Relaxed structures from a DFT study of these cases:
- a C vacancy with 2 N in place of 2 Si beside it near the interface of SiO2 on the polar faces of 4H-SiC
- a C vacancy near the interface of SiO2 on the polar faces of 4H-SiC

They can include metastable forms and reference structures, such as a clean host or a free molecule. Learned potentials proposed many of the starting structures, and made any amorphous part.

A periodic cell (C90H8N2O63Si118, charge +1, net moment 1 μB), relaxed in r2SCAN:
281
Lattice="11.0972 0 0 -0.4268 11.089 0 -0.8096 0.6209 25.9901" pbc="T T T"
C 4.039 4.636 0.513
C 3.148 7.631 0.634
C 4.914 1.634 0.66
C 0.951 5.305 0.739
C 6.134 6.866 0.715
C 8.252 9.034 0.714
C 10.828 0.119 0.773
C 7.938 1.045 0.753
C 1.865 2.386 0.774
C 9.99 3.054 0.796
C 7.01 3.893 0.795
C 9.163 6.071 0.828
C 0.162 8.294 0.818
C 5.283 9.819 0.799
C 2.297 10.566 0.771
Si 3.607 2.901 1.243
Si 2.734 5.858 1.177
Si 5.715 5.133 1.306
Si 4.854 8.089 1.345
Si 7.011 10.326 1.286
Si 1.437 0.666 1.389
Si 6.574 2.178 1.364
Si 0.582 3.583 1.393
Si 8.716 4.32 1.403
Si -0.245 6.589 1.447
Si 7.831 7.326 1.362
Si 1.876 8.824 1.353
Si 9.96 9.506 1.386
Si 4.014 11.046 1.375
Si 9.611 1.37 1.509
C 2.733 5.851 3.139
C 3.602 2.904 3.179
C 5.708 5.115 3.214
C 4.857 8.078 3.238
C 1.888 8.812 3.247
C 7.011 10.317 3.214
C 1.448 0.672 3.274
C 6.574 2.155 3.257
C 0.595 3.612 3.277
C 8.713 4.357 3.281
C -0.241 6.574 3.304
C 7.854 7.324 3.25
C 9.979 9.527 3.273
C 4.016 11.042 3.261
C 9.579 1.393 3.352
Si 2.318 4.134 3.824
Si 4.431 6.346 3.841
Si 6.15 0.436 3.884
Si 3.164 1.183 3.866
Si 0.19 1.897 3.935
Si 8.274 2.635 3.914
Si 5.293 3.39 3.86
Si 10.421 4.847 3.906
Si 7.418 5.598 3.868
Si 1.478 7.08 3.861
Si 9.562 7.808 3.897
Si 6.571 8.577 3.853
Si 3.588 9.316 3.885
Si 0.599 10.03 3.891
Si 8.703 10.754 3.916
C 2.318 4.139 5.735
C 6.15 0.427 5.791
C 3.165 1.183 5.774
C 0.183 1.895 5.818
C 8.27 2.632 5.811
C 5.299 3.384 5.774
C 10.414 4.851 5.794
C 7.425 5.599 5.767
C 4.442 6.351 5.759
C 1.476 7.085 5.763
C 9.567 7.811 5.782
C 6.572 8.573 5.761
C 3.592 9.321 5.793
C 0.603 10.032 5.791
C 8.699 10.756 5.806
Si 1.471 0.664 6.42
Si 9.559 1.394 6.408
Si 6.559 2.138 6.433
Si 3.587 2.908 6.379
Si 0.619 3.633 6.386
Si 8.698 4.362 6.404
Si 5.721 5.113 6.385
Si 2.743 5.854 6.386
Si -0.234 6.583 6.38
Si 7.849 7.332 6.373
Si 4.868 8.082 6.399
Si 1.891 8.81 6.412
Si 9.992 9.533 6.41
Si 6.989 10.283 6.429
Si 4.017 11.052 6.422
C 1.484 0.659 8.321
C 9.561 1.387 8.286
C 3.572 2.928 8.26
C 0.62 3.634 8.265
C 8.697 4.353 8.309
C 5.728 5.111 8.287
C 2.74 5.86 8.284
C -0.227 6.585 8.259
C 7.85 7.336 8.252
C 4.872 8.091 8.306
C 1.9 8.814 8.314
C 9.995 9.534 8.296
C 6.981 10.285 8.342
C 4.019 11.077 8.342
C 6.553 2.114 8.371
Si 9.15 6.121 8.842
Si 1.886 2.406 8.91
Si 10.026 3.103 8.861
Si 6.964 3.831 8.91
Si 4.013 4.638 8.903
Si 1.04 5.349 8.914
Si 6.156 6.846 8.902
Si 3.174 7.572 8.935
Si 0.188 8.305 8.914
Si 8.278 9.046 8.916
Si -0.66 11.258 8.915
Si 7.879 0.901 8.976
Si 4.795 1.734 9.031
Si 5.252 9.831 8.982
Si 2.366 10.528 8.978
C 10.051 3.064 10.722
C 9.162 6.122 10.69
N 8.057 0.779 10.758
C 1.933 2.392 10.807
C 6.987 3.741 10.846
C 4.053 4.613 10.803
C 1.051 5.328 10.824
C 6.176 6.831 10.796
C 3.194 7.544 10.84
C 0.191 8.293 10.802
C 8.253 9.046 10.806
C -0.602 11.249 10.8
C 5.153 9.873 10.934
C 2.516 10.477 10.915
Si 8.79 4.359 11.14
Si 3.701 2.833 11.322
Si 1.558 0.652 11.407
Si 9.613 1.383 11.432
Si 5.734 5.13 11.427
Si -0.247 6.558 11.411
Si 7.884 7.303 11.407
Si 1.91 8.77 11.449
Si 10.008 9.539 11.402
Si 6.995 10.329 11.421
Si 0.629 3.6 11.458
Si 2.766 5.822 11.461
Si 4.886 8.062 11.495
N 3.946 10.673 11.583
C 6.62 2.686 11.732
C 8.785 4.38 12.854
C 6.664 2.286 13.101
C 4.012 10.904 13.14
C 1.486 0.66 13.238
C 5.827 5.112 13.28
C -0.27 6.541 13.311
C 7.91 7.289 13.296
C 1.877 8.771 13.312
C 10.015 9.565 13.264
C 7.038 10.329 13.29
C 9.597 1.458 13.407
C 3.641 2.865 13.366
C 0.591 3.621 13.395
C 2.803 5.842 13.364
C 4.931 8.05 13.42
Si 6.139 0.465 13.748
Si 7.663 5.465 13.825
Si 3.188 1.095 13.851
Si 8.425 2.919 13.884
Si 5.336 3.448 13.906
Si 10.24 4.811 13.879
Si 4.561 6.307 13.945
Si 1.433 7.053 13.918
Si 9.609 7.826 13.856
Si 0.622 10.034 13.884
Si 8.743 10.799 13.928
Si 0.266 1.871 13.983
Si 2.284 4.16 14.004
Si 6.669 8.555 13.959
Si 3.557 9.19 14.021
C 8.751 4.427 15.175
O 5.997 0.658 15.364
H 1.262 7.105 15.363
O 3.046 0.896 15.488
O 5.549 3.593 15.532
O 9.552 7.962 15.482
O 0.659 10.208 15.524
O 0.548 1.689 15.608
O 2.06 4.415 15.627
O 4.816 6.142 15.564
O 7.008 8.608 15.582
O 3.341 8.922 15.642
O 8.738 10.551 15.552
Si 8.513 9.042 16.126
Si 1.585 0.539 16.176
H 8.724 4.438 16.261
Si 5.222 4.871 16.499
Si 6.212 0.784 16.98
Si 2.437 5.083 17.068
O 2.469 6.698 17.06
Si 3.069 8.209 17.096
O 7.53 1.697 17.216
O 3.918 4.511 17.381
O 6.318 5.237 17.616
O 5.989 10.383 17.606
O 4.934 1.524 17.664
O 8.814 8.996 17.685
O 4.516 8.146 17.793
O 1.286 11.503 17.786
O 10.016 1.474 17.972
O 2.043 9.056 18.02
O 1.525 4.549 18.29
Si 8.591 2.11 18.369
H -0.31 1.789 18.454
O 8.723 3.736 18.484
Si 5.598 9.086 18.52
O 8.966 6.467 18.626
Si 8.424 7.981 18.882
O 6.811 8.091 18.913
Si 1.497 10.304 18.901
Si 4.588 2.227 19.095
O 3.018 2.595 19.247
Si 5.913 5.043 19.222
O 5.508 3.495 19.403
Si 8.723 5.065 19.426
Si 1.906 3.691 19.628
O 0.079 10.057 19.632
H 4.864 5.957 19.661
O 8.044 1.458 19.758
O 4.978 9.624 19.895
O 0.533 2.96 20.126
O 7.26 5.246 20.095
O 2.561 10.616 20.101
O 4.987 1.167 20.23
O 9.079 8.552 20.229
O 9.834 4.851 20.574
Si 4.107 10.764 20.612
Si 10.089 9.687 20.781
O 2.421 4.643 20.857
Si 8.619 1.152 21.239
Si -0.515 3.575 21.241
O 9.204 10.967 21.235
O 9.518 2.449 21.656
O 1.035 6.685 21.753
O -0.24 9.024 22.047
O 7.336 0.934 22.217
Si 1.638 5.233 22.163
O 4.53 10.659 22.172
O 0.406 4.179 22.448
Si 0.183 7.64 22.75
Si 5.602 11.512 23.059
O 9.956 6.8 23.209
O 2.512 5.477 23.503
O 5.178 1.542 23.825
O 1.135 7.926 24.036
O 8.816 4.469 24.112
O 4.125 3.7 24.245
O 9.731 2.037 24.314
O 5.054 5.999 24.32
O 3.921 8.198 24.28
O 6.663 8.242 24.3
O 2.369 10.132 24.346
O 8.687 10.38 24.344
O 6.135 10.643 24.301
O -0.023 11.248 24.345
O 2.593 1.603 24.387
Si 9.575 5.887 24.483
Si 3.662 5.172 24.612
Si 4.06 2.201 24.761
Si 5.3 7.519 24.834
Si 2.424 8.574 24.771
Si 7.294 9.673 24.846
Si 1.477 11.332 24.916
Si 9.607 11.635 24.895
Si 8.772 3.128 25.055
O 7.417 2.146 25.343
O -0.107 5.671 25.297
O 8.537 6.773 25.37
H 0.975 3.019 25.669
H 6.23 4.499 25.69
H -0.666 8.868 25.713
H 4.444 10.452 25.696

A periodic cell (C90H8N2O63Si118, charge +1, net moment 1 μB), relaxed in r2SCAN:
281
Lattice="11.0972 0 0 -0.4268 11.089 0 -0.8096 0.6209 25.9901" pbc="T T T"
C 4.06 4.621 0.518
C 3.17 7.615 0.64
C 4.935 1.62 0.658
C 0.972 5.29 0.743
C 6.156 6.852 0.715
C 8.274 9.019 0.711
C 10.851 0.103 0.773
C 7.961 1.03 0.751
C 1.885 2.37 0.775
C 10.012 3.039 0.797
C 7.033 3.878 0.793
C 9.185 6.057 0.83
C 0.184 8.279 0.821
C 5.305 9.804 0.798
C 2.317 10.55 0.773
Si 3.627 2.884 1.242
Si 2.755 5.843 1.181
Si 5.737 5.119 1.303
Si 4.877 8.073 1.346
Si 7.034 10.31 1.282
Si 1.458 0.65 1.391
Si 6.596 2.163 1.359
Si 0.604 3.567 1.394
Si 8.738 4.307 1.4
Si 7.853 7.312 1.362
Si 1.897 8.808 1.355
Si 9.982 9.491 1.386
Si 4.034 11.03 1.372
Si 9.634 1.354 1.506
Si -0.223 6.575 1.45
C 2.753 5.835 3.145
C 3.62 2.885 3.179
C 5.73 5.101 3.21
C 4.88 8.061 3.239
C 7.035 10.301 3.21
C 1.469 0.657 3.279
C 9.603 1.378 3.348
C 6.595 2.139 3.253
C 0.617 3.597 3.279
C 8.736 4.346 3.278
C -0.216 6.562 3.309
C 7.877 7.309 3.251
C 1.908 8.796 3.252
C 10.001 9.512 3.275
C 4.036 11.023 3.258
Si 5.31 3.377 3.849
Si 2.339 4.117 3.827
Si 4.453 6.328 3.841
Si 6.171 0.416 3.873
Si 3.186 1.163 3.868
Si 0.211 1.883 3.937
Si 8.3 2.623 3.902
Si 10.445 4.835 3.906
Si 7.439 5.584 3.867
Si 1.502 7.065 3.871
Si 9.584 7.795 3.9
Si 6.594 8.562 3.852
Si 3.609 9.296 3.882
Si 0.621 10.015 3.895
Si 8.727 10.741 3.913
C 2.339 4.12 5.743
C 6.169 0.406 5.779
C 3.187 1.154 5.785
C 0.201 1.884 5.823
C 8.297 2.623 5.791
C 5.31 3.37 5.756
C 10.441 4.842 5.792
C 7.444 5.585 5.767
C 4.464 6.328 5.757
C 1.502 7.072 5.782
C 9.589 7.799 5.787
C 6.595 8.561 5.761
C 3.613 9.293 5.791
C 0.626 10.019 5.798
C 8.725 10.747 5.802
Si 1.484 0.653 6.426
Si 9.575 1.386 6.41
Si 6.581 2.131 6.376
Si 3.605 2.885 6.375
Si 0.637 3.622 6.393
Si 8.725 4.353 6.397
Si 5.74 5.091 6.386
Si 2.77 5.833 6.401
Si -0.211 6.573 6.389
Si 7.87 7.319 6.377
Si 4.893 8.054 6.392
Si 1.915 8.801 6.426
Si 10.013 9.522 6.413
Si 7.019 10.274 6.421
Si 4.043 11.011 6.416
C 1.484 0.658 8.332
C 9.563 1.389 8.294
C 6.565 2.119 8.271
C 3.587 2.882 8.274
C 0.64 3.627 8.273
C 8.726 4.347 8.288
C 5.743 5.075 8.287
C 2.771 5.829 8.307
C -0.203 6.581 8.27
C 7.869 7.327 8.255
C 4.899 8.048 8.291
C 1.925 8.818 8.348
C 10.017 9.53 8.301
C 7.019 10.29 8.331
C 4.057 11 8.366
Si 9.169 6.112 8.845
Si 4.862 1.665 8.876
Si 1.891 2.398 8.931
Si 10.042 3.104 8.874
Si 7.001 3.805 8.898
Si 4.04 4.579 8.939
Si 1.06 5.342 8.928
Si 6.179 6.801 8.902
Si 3.202 7.554 8.938
Si 0.206 8.303 8.927
Si 8.303 9.045 8.919
Si -0.674 11.259 8.926
Si 7.844 0.946 8.959
Si 5.343 9.743 8.975
Si 2.36 10.554 8.994
C 10.069 3.092 10.736
C 9.175 6.126 10.694
N 5.478 9.587 10.739
C 1.875 2.39 10.828
C 7.033 3.652 10.791
C 4.062 4.472 10.842
C 1.068 5.34 10.84
C 6.19 6.743 10.789
C 3.234 7.544 10.84
C 0.219 8.313 10.817
C 8.294 9.076 10.811
C -0.699 11.266 10.818
C 7.764 1.073 10.914
C 2.435 10.586 10.98
Si 8.762 4.345 11.13
Si 5.792 4.985 11.396
Si -0.24 6.565 11.423
Si 7.882 7.296 11.401
Si 4.953 8.033 11.435
Si 10.008 9.538 11.42
Si 6.959 10.295 11.418
Si 1.402 0.712 11.46
Si 9.562 1.447 11.491
N 6.841 2.243 11.491
Si 3.581 2.676 11.519
Si 0.609 3.627 11.482
Si 2.795 5.784 11.474
Si 1.935 8.775 11.467
C 3.361 11.328 11.843
C 8.758 4.364 12.847
C 6.66 2.216 13.082
C 5.821 5.084 13.249
C 3.895 11.005 13.183
C 1.418 0.693 13.306
C -0.289 6.54 13.322
C 7.89 7.28 13.293
C 1.848 8.784 13.32
C 9.984 9.566 13.281
C 6.952 10.282 13.291
C 0.56 3.625 13.431
C 2.786 5.851 13.371
C 4.919 8.06 13.37
C 9.562 1.464 13.454
C 3.58 2.905 13.466
Si 6.117 0.5 13.757
Si 7.635 5.448 13.81
Si 8.352 2.897 13.871
Si 5.363 3.41 13.862
Si 10.196 4.804 13.889
Si 4.56 6.291 13.903
Si 1.413 7.059 13.924
Si 9.582 7.819 13.865
Si 0.579 10.044 13.916
Si 8.681 10.792 13.924
Si 3.1 1.184 13.98
Si 0.193 1.886 14.042
Si 6.643 8.531 13.967
Si 3.535 9.192 13.987
Si 2.245 4.193 14.052
C 8.697 4.416 15.169
O 5.965 0.648 15.376
H 1.258 7.131 15.369
O 5.577 3.573 15.499
O 4.837 6.136 15.519
O 9.525 7.962 15.49
O 8.675 10.539 15.549
O 2.959 0.961 15.595
O 6.976 8.572 15.593
O 3.356 8.968 15.616
O 0.633 10.203 15.559
O 0.438 1.669 15.694
O 1.976 4.467 15.66
Si 8.473 9.028 16.137
Si 1.517 0.526 16.252
H 8.657 4.445 16.255
Si 5.231 4.855 16.452
Si 6.179 0.798 16.991
O 2.504 6.733 17.044
H 10.401 1.767 17.126
Si 2.439 5.119 17.083
Si 3.094 8.246 17.079
O 7.435 1.784 17.234
O 3.913 4.5 17.32
O 6.31 5.238 17.582
O 6.031 10.406 17.614
O 4.87 1.47 17.682
O 8.796 8.997 17.692
O 4.548 8.179 17.752
O 1.229 11.493 17.845
O 9.975 1.495 17.95
O 2.083 9.089 18.019
O 1.55 4.617 18.332
Si 8.563 2.136 18.352
O 8.702 3.759 18.486
Si 5.609 9.111 18.517
O 8.957 6.481 18.645
Si 8.413 7.992 18.903
O 6.8 8.105 18.937
Si 1.491 10.292 18.939
Si 4.558 2.224 19.096
O 2.998 2.614 19.245
Si 5.894 5.037 19.182
O 5.507 3.483 19.353
Si 8.701 5.077 19.439
H 4.827 5.938 19.609
O 8.103 1.434 19.74
Si 1.898 3.714 19.651
O 0.083 9.98 19.652
O 4.955 9.651 19.873
O 7.223 5.258 20.079
O 2.544 10.619 20.142
O 0.531 3.01 20.16
O 4.959 1.19 20.258
O 9.053 8.562 20.257
O 9.794 4.867 20.603
Si 4.098 10.777 20.625
Si 10.087 9.674 20.807
O 2.443 4.644 20.89
Si 8.65 1.157 21.238
Si -0.524 3.6 21.257
O 9.237 10.975 21.261
O 9.514 2.465 21.674
O 1.057 6.695 21.765
O -0.248 9.018 22.08
O 7.351 0.929 22.2
Si 1.645 5.236 22.181
O 4.549 10.651 22.175
O 0.392 4.211 22.471
Si 0.193 7.634 22.765
Si 5.627 11.506 23.053
O 9.97 6.786 23.217
O 2.518 5.479 23.525
O 5.205 1.536 23.825
O 8.83 4.456 24.117
O 1.143 7.919 24.055
O 4.132 3.688 24.243
O 9.757 2.023 24.318
O 5.073 5.983 24.325
O 3.938 8.179 24.283
O 6.681 8.23 24.299
O 8.711 10.365 24.346
O 6.162 10.636 24.294
O 0 11.231 24.346
O 2.615 1.585 24.387
O 2.394 10.116 24.351
Si 9.594 5.871 24.486
Si 3.677 5.16 24.617
Si 4.08 2.189 24.756
Si 5.319 7.504 24.833
Si 2.442 8.558 24.776
Si 7.316 9.661 24.842
Si 1.499 11.315 24.916
Si 9.63 11.62 24.893
Si 8.795 3.113 25.055
O 7.441 2.131 25.342
O -0.09 5.653 25.303
O 8.56 6.763 25.374
H 0.992 3.002 25.669
H 6.253 4.486 25.688
H -0.643 8.851 25.715
H 4.466 10.435 25.695

A periodic cell (C90H8N2O63Si118, charge -2), relaxed in r2SCAN:
281
Lattice="11.0972 0 0 -0.4268 11.089 0 -0.8096 0.6209 25.9901" pbc="T T T"
C 4.052 4.629 0.514
C 3.162 7.624 0.638
C 4.929 1.626 0.656
C 0.965 5.296 0.742
C 6.148 6.859 0.714
C 8.266 9.027 0.712
C 10.842 0.11 0.774
C 7.953 1.037 0.752
C 1.877 2.377 0.77
C 10.004 3.047 0.793
C 7.024 3.885 0.79
C 9.176 6.064 0.827
C 0.176 8.286 0.817
C 5.298 9.811 0.796
C 2.311 10.558 0.771
Si 2.747 5.851 1.19
Si 3.618 2.89 1.252
Si 5.73 5.125 1.313
Si 7.025 10.318 1.297
Si 1.452 0.658 1.401
Si 6.589 2.17 1.37
Si 0.596 3.573 1.401
Si 8.729 4.314 1.408
Si 7.845 7.319 1.371
Si 4.869 8.082 1.357
Si 1.888 8.816 1.365
Si 9.975 9.498 1.397
Si 4.028 11.038 1.383
Si 9.624 1.362 1.515
Si -0.232 6.581 1.455
C 2.745 5.844 3.134
C 6.586 2.146 3.249
C 3.611 2.893 3.172
C 5.721 5.108 3.205
C 7.868 7.317 3.248
C 4.871 8.069 3.236
C 1.9 8.804 3.247
C 7.026 10.31 3.211
C 1.46 0.664 3.275
C 9.593 1.385 3.345
C 0.605 3.603 3.271
C 8.727 4.352 3.274
C -0.227 6.569 3.303
C 9.992 9.519 3.273
C 4.029 11.031 3.256
Si 2.327 4.127 3.833
Si 6.16 0.426 3.894
Si 3.178 1.169 3.886
Si 0.202 1.89 3.949
Si 8.288 2.63 3.919
Si 5.301 3.383 3.862
Si 10.435 4.84 3.916
Si 7.431 5.59 3.878
Si 4.444 6.336 3.852
Si 1.492 7.073 3.879
Si 9.576 7.801 3.911
Si 6.585 8.57 3.867
Si 3.6 9.306 3.901
Si 0.613 10.023 3.908
Si 8.718 10.749 3.927
C 5.3 3.378 5.747
C 2.323 4.133 5.719
C 6.16 0.415 5.78
C 3.179 1.161 5.779
C 0.193 1.89 5.818
C 8.282 2.629 5.791
C 10.429 4.848 5.787
C 7.436 5.593 5.761
C 4.455 6.336 5.75
C 1.492 7.08 5.768
C 9.581 7.806 5.784
C 6.587 8.568 5.76
C 3.606 9.306 5.789
C 0.617 10.025 5.792
C 8.717 10.753 5.801
Si 1.481 0.659 6.447
Si 9.564 1.396 6.426
Si 6.558 2.137 6.418
Si 3.59 2.898 6.389
Si 0.632 3.628 6.402
Si 8.714 4.356 6.411
Si 5.73 5.094 6.397
Si 2.758 5.839 6.407
Si -0.218 6.578 6.399
Si 7.861 7.325 6.39
Si 4.881 8.064 6.407
Si 1.909 8.808 6.44
Si 10.008 9.53 6.428
Si 7.007 10.286 6.44
Si 4.037 11.028 6.467
C 3.558 2.912 8.223
C 1.48 0.656 8.324
C 9.551 1.393 8.291
C 6.533 2.124 8.28
C 0.63 3.63 8.265
C 8.716 4.35 8.286
C 5.738 5.08 8.274
C 2.759 5.843 8.29
C -0.209 6.584 8.265
C 7.863 7.332 8.253
C 4.892 8.056 8.289
C 1.918 8.82 8.331
C 10.012 9.534 8.298
C 7.012 10.296 8.331
C 4.055 11.023 8.369
Si 1.896 2.396 8.939
Si 10.039 3.105 8.879
Si 6.983 3.796 8.909
Si 4.025 4.581 8.946
Si 1.06 5.339 8.93
Si 9.164 6.111 8.851
Si 6.169 6.802 8.911
Si 3.191 7.562 8.946
Si 0.21 8.309 8.932
Si 8.298 9.051 8.929
Si -0.675 11.268 8.946
Si 7.818 0.963 8.971
Si 5.322 9.766 8.987
Si 2.376 10.557 9.04
Si 4.787 1.733 9.054
C 10.082 3.085 10.732
C 9.182 6.118 10.692
N 5.5 9.564 10.73
C 1.896 2.351 10.815
C 7.035 3.648 10.795
C 4.07 4.502 10.805
C 1.077 5.327 10.831
C 6.199 6.737 10.79
C 3.228 7.556 10.838
C 0.228 8.309 10.812
C 8.3 9.065 10.81
C -0.717 11.267 10.818
C 7.762 1.071 10.917
C 2.401 10.6 10.968
Si 8.767 4.332 11.126
Si 3.724 2.312 11.411
Si 5.765 4.967 11.38
Si 2.827 5.761 11.445
Si -0.222 6.557 11.413
Si 7.884 7.289 11.396
Si 4.95 8.03 11.431
Si 10.018 9.541 11.414
Si 6.96 10.291 11.416
Si 1.45 0.66 11.483
Si 9.562 1.431 11.476
N 6.848 2.238 11.508
Si 0.658 3.588 11.469
Si 1.948 8.833 11.461
C 3.774 0.414 11.894
C 8.768 4.348 12.843
C 6.665 2.194 13.088
C 5.822 5.062 13.243
C 1.374 0.653 13.332
C -0.274 6.524 13.313
C 7.897 7.26 13.291
C 1.863 8.777 13.324
C 9.993 9.54 13.281
C 6.982 10.263 13.285
C 3.94 10.988 13.304
C 9.559 1.452 13.442
C 3.6 2.861 13.439
C 0.575 3.6 13.426
C 2.799 5.826 13.351
C 4.921 8.049 13.373
Si 6.107 0.454 13.755
Si 5.337 3.369 13.829
Si 7.634 5.425 13.794
Si 9.593 7.798 13.848
Si 3.111 1.116 13.893
Si 8.347 2.873 13.856
Si 10.215 4.781 13.871
Si 4.564 6.275 13.88
Si 1.442 7.042 13.896
Si 6.648 8.519 13.947
Si 0.586 10.028 13.921
Si 8.694 10.777 13.901
Si 0.188 1.859 14.034
Si 2.296 4.133 13.997
Si 3.55 9.243 13.976
C 8.711 4.403 15.157
H 1.283 7.096 15.347
O 6.066 0.628 15.4
O 5.597 3.551 15.488
O 4.831 6.119 15.515
O 9.532 7.938 15.484
O 8.691 10.529 15.541
O 2.916 1.043 15.581
O 2.031 4.439 15.633
O 6.982 8.562 15.59
O 3.378 8.96 15.625
O 0.649 10.181 15.578
O 0.37 1.642 15.711
Si 8.483 9.016 16.104
Si 1.522 0.539 16.215
H 8.673 4.437 16.243
Si 5.246 4.83 16.417
Si 6.204 0.798 16.986
Si 2.471 5.098 17.04
H 10.394 1.665 17.093
O 2.524 6.715 17.061
Si 3.104 8.234 17.057
O 7.441 1.8 17.278
O 3.946 4.492 17.337
O 6.328 5.215 17.565
O 4.887 1.471 17.681
O 8.8 8.99 17.674
O 6.046 10.42 17.666
O 4.548 8.179 17.774
O 1.232 11.487 17.831
O 9.995 1.489 17.965
O 2.091 9.061 18.031
O 1.573 4.601 18.303
Si 8.59 2.137 18.357
O 8.738 3.758 18.513
Si 5.614 9.108 18.522
O 8.974 6.485 18.66
Si 8.42 7.999 18.883
O 6.809 8.101 18.948
Si 1.504 10.291 18.904
Si 4.571 2.222 19.083
Si 5.894 5.033 19.149
O 3.01 2.603 19.27
O 5.508 3.484 19.378
Si 8.703 5.082 19.443
Si 1.909 3.719 19.625
H 4.838 5.942 19.584
O 0.106 9.987 19.661
O 8.128 1.45 19.759
O 4.973 9.629 19.903
O 7.218 5.259 20.066
O 2.558 10.62 20.123
O 4.98 1.185 20.248
O 0.535 3.031 20.153
O 9.061 8.575 20.243
O 9.781 4.877 20.63
Si 4.108 10.775 20.61
Si -0.997 9.679 20.795
O 2.444 4.655 20.875
Si 8.668 1.162 21.247
Si -0.516 3.61 21.254
O 9.249 10.975 21.274
O 9.541 2.463 21.691
O 1.054 6.698 21.762
O -0.253 9.016 22.079
O 7.363 0.939 22.209
Si 1.654 5.241 22.169
O 4.547 10.668 22.173
O 0.405 4.215 22.47
Si 0.19 7.634 22.764
Si 5.626 11.52 23.049
O 9.966 6.786 23.214
O 2.526 5.488 23.513
O 5.204 1.552 23.82
O 8.828 4.457 24.111
O 1.141 7.918 24.051
O 4.122 3.695 24.24
O 9.751 2.029 24.322
O 5.067 5.993 24.32
O 3.929 8.186 24.281
O 6.668 8.243 24.297
O 2.377 10.118 24.345
O 8.702 10.375 24.346
O 6.156 10.646 24.289
O -0.007 11.243 24.346
O 2.617 1.584 24.38
Si 9.587 5.873 24.488
Si 3.672 5.168 24.623
Si 4.077 2.196 24.763
Si 5.31 7.512 24.842
Si 2.434 8.563 24.784
Si 7.306 9.672 24.851
Si 1.492 11.322 24.924
Si 9.624 11.626 24.904
Si 8.788 3.118 25.061
O 7.433 2.138 25.337
O -0.095 5.665 25.297
O 8.544 6.761 25.365
H 0.984 3.007 25.666
H 6.246 4.491 25.686
H -0.653 8.861 25.712
H 4.46 10.443 25.694
